Simulation summary

When Na₆S₂Se [I4/mmm] is calculated with r²SCAN, the volumetric mass density is 2.162 g/cm³, the average nearest-neighbor distance is 2.846 Å, the a-axis length is 4.666 Å, the c is 19.83 Å and the average Na-site bond length (first coordination sphere) is 3.086 Å. When Nb₂AuC [P6₃/mmc] is calculated with HSE, the mean atomic volume is 15 Å^3/atom.